Computed values

formula & symmetry & system & theory & remark & result \\
\hline
O diffusion along the Σ19 (116)[1-10] symmetric tilt grain boundary in bcc Mo & - & - & RPBE & the same calculation in r2SCAN missed its lab check & migration barrier of the interstitial O (along [1-10]) 0.69 eV; migration barrier of the interstitial O (along [33-1]) 2.47 eV \\
Fe_6 supported on CH₃-passivated Si(111), every top-layer Si atom capped by a single CH₃ & - & lowest form found, unreacted with the surface & HSE06+D3(BJ)//r²SCAN+rVV10 & the same calculation in r2SCAN+rVV10 missed its lab check; may include a change of the surface itself; an atom lies within the surface; the lowest form lies wholly beneath the top layer; rests on an intact structure that is metastable against reacting with the surface; the flat form may be barely stable, or a saddle; its magnetic state differs between methods; the flat form isn't level & binding energy per atom against isolated adatoms (positive if bound) 0.12 eV; binding energy per atom against free atoms (positive if bound) 2.23 eV; energy to split into adsorbed clusters of 4 and 2 atoms -0.16 eV \\
bare Al(111) & - & surface Al atom (bonded to 8 Al, and to N of the adsorbate; 0.1 Å above the adsorbate-free surface's top heavy atom; one of 2 alike) beside intact adsorbed N2O, coverage 0.91 per nm² & RPBE ΔSCF on r²SCAN+rVV10 geometries & its lab check passed, but had no case like this; at best metastable, as a reacted form is lower & core-level Al 2p3/2 binding energy (from the Fermi level, calibrated to one measured line) 73.00 eV; core-level Al 2p3/2 binding-energy shift (relative to the substrate's own line) 0.35 eV \\
baddeleyite-type hafnium oxide & - & nearest-neighbor S_O–Fᵢ pair, charge 0, spin 1/2, on the O site with 3 Hf at a mean 2.08 Å, about C1 symmetry, nucleus: Hf with 7 O at 2.04 to 2.24 Å, 4.08 Å from the atom with the most spin & PBEsol on HSE06 geometries & this charge is never the stable one & net spin on the atom (in its Voronoi cell) 0.009 electrons \\
trimethylsilylated amorphous SiO₂ (2.1 OSi(CH3)3 nm⁻², 2.1 OH nm⁻²) & - & etch step (*O)3Si(OH) + HF(g) + H2O(g) → (*O)2SiF(OH) + *OH + H2O(g) (HF breaking the Si-O back bond, with H2O as the proton's relay), at the Si that starts bonded to O at 1.60, O at 1.61, O at 1.62 and O at 1.65 Å, whose 1.61 Å bond breaks, 1.45 nm² cell & HSE06-D3(BJ)//r²SCAN+rVV10 with a CCSD(T) cluster correction & r2SCAN+rVV10 missed its lab check on barriers; a higher saddle may lie on the way; a lower path may exist; one patch of a glass that a learned potential made; one site of one small amorphous model & activation barrier (from the adsorbed state) 1.55 eV; transition-state energy (relative to the separated reactants) 0.55 eV \\
alpha-alumina & R-3c & Nb_Al, charge -1, spin 3/2, about C3 symmetry, nucleus: Al with 6 O at 1.79 to 2.01 Å, 3.24 Å from the atom with the most spin, mean of 3 alike & PBEsol on HSE06 geometries & - & quadrupole coupling eQVzz/h of ²⁷Al -5.08 MHz; net spin on the atom (in its Voronoi cell) 0.008 electrons \\
wurtzite gallium nitride & - & nearest-neighbor In_Ga–Fᵢ pair, charge 0, spin 1/2, about C1 symmetry, nucleus: Ga with 4 N at 1.90 to 1.93 Å, 1.9 Å from the atom with the most spin & PBEsol on HSE06 geometries & this charge is never the stable one; the isotropic part lacks core polarization & isotropic ⁶⁹Ga hyperfine coupling a -93.8 MHz; axial ⁶⁹Ga hyperfine coupling b (A∥ = a + 2b) 1.62 MHz \\
W(110)-(2×1) with 0.5 ML of O in threefold hollow sites & - & surface W atom (bonded to H, O and 10 W; 1.2 Å below the adsorbate-free surface's top heavy atom; one of 2 alike) beside the adsorbed product of the step H2 → H* + H* (H2 dissociates at a bond to H), coverage 0.88 per nm² & PBEsol ΔSCF on r²SCAN+rVV10 geometries & its lab check passed, but had no case like this; the product may have lower forms & core-level W 4f7/2 binding energy (from the Fermi level, calibrated to one measured line) 31.53 eV; core-level W 4f7/2 binding-energy shift (relative to the substrate's own line) 0.14 eV \\
bixbyite In2O3 & Ia-3 & C on O's site next to W on In's site, in its lowest form at each charge & r2SCAN & not checked against measurements & lowest principal value of the elastic dipole (positive if it expands the crystal) (charge +1, Fermi level at the valence band top) -2.4 eV; middle principal value of the elastic dipole (positive if it expands the crystal) (charge +1, Fermi level at the valence band top) -1.5 eV; highest principal value of the elastic dipole (positive if it expands the crystal) (charge +1, Fermi level at the valence band top) 0.8 eV \\
isolated Co adatom on one Pt layer pseudomorphic with Ir(111) & - & - & transition-state theory on RPBE with r²SCAN+rVV10's prefactor & not checked against measurements; the added element's arrangement is assumed & rate per path of hopping in the easiest direction (25 °C) 1e+10 s⁻¹; rate per path of hopping in the easiest direction (100 °C) 2.6e+10 s⁻¹ \\
cubic ZnS (F-43m) doped with I on 1.56% of the S sites (4.0×10²⁰ cm⁻³) & - & periodic array of neutral dopants, at the undoped r2SCAN lattice, no spin-orbit coupling & LAK on r²SCAN geometries & the same calculation in HSE06 missed its lab check & Fermi level above the valence band edge 3.859 eV; rise of the absorption edge 0.731 eV; optical effective mass of the electrons 0.379 m_e; unscreened plasma energy 1.21 eV \\
H-saturated 4H-SiC(0001) (one H on each topmost Si) after 6.1 HCl/nm² of adsorption & - & 0.98 nm² cell & r²SCAN+rVV10 & a rebuilt layer, which a real surface needn't reach; on the hexagonally stacked one of this polytype's two terraces; this method missed its lab check on level shifts & shift of the vacuum level from the unmodified surface (against the potential deep in the slab) 0.51 eV \\